DFT results

According to r2SCAN + spin-orbit coupling, hole carriers in N₂O₄ (space group P1̄, triclinic) has a peak relaxation-time-normalized power factor at 300 K of 25 ×10¹⁰ W/(m K² s), a peak relaxation-time-normalized power factor at 600 K of 47 ×10¹⁰ W/(m K² s) and a peak relaxation-time-normalized power factor at 900 K of 62 ×10¹⁰ W/(m K² s).
At the r2SCAN + spin-orbit coupling level, hole carriers in ordered Ba₀.₂Ca₀.₈Se (space group C2/m, monoclinic) shows a peak relaxation-time-normalized power factor at 300 K of 6.1 ×10¹⁰ W/(m K² s), a peak relaxation-time-normalized power factor at 600 K of 16 ×10¹⁰ W/(m K² s) and a peak relaxation-time-normalized power factor at 900 K of 26 ×10¹⁰ W/(m K² s).